According to r²SCAN+rVV10, the band of the symmetric C-H stretch of CH3 bonded to C (mixed with the antisymmetric C-H stretch of CH3 bonded to N; one mode per cell) at the reacting site before the step O-Hf(NEtMe)(OH)2* + H2O → O-Hf(OH)3* + HNEtMe (earlier: Hf(NEtMe)4 binds at O-H and loses NEtMe as HNEtMe, then H2O replaces the grafted group's NEtMe with OH, releasing HNEtMe (twice)) on α-cristobalite SiO2(101) with 4.9 single silanols per nm² (1.6 nm² cell) has a ⟨d⟩ of the stretching bonds of 1.093 Å, an axial component of the bond's Cartesian interatomic force constant of 29.8 eV/Å² and a contribution of the assigned motion to the band of 56 %.